First-principles data

Formula & Space group & Case & Functional & Near-Fermi-level density of states (DOS, window half-width ≈ 0.4 eV) [states/eV per atom] \\
\hline
Al$_{10}$Ag$_5$Cd & Cm, No. 8 & close pair & DFT (LDA) & 0.337 \\